CsBaSb4 in Pm | revPBE+D3(BJ) | formation energy per atom: -0.43 eV per atom
RuCo3Ni2 in Pmmm, no. 47 | LDA (remark: doubtful: it includes the strain energy of another functional's geometry) | formation energy per atom: 0.10 eV per atom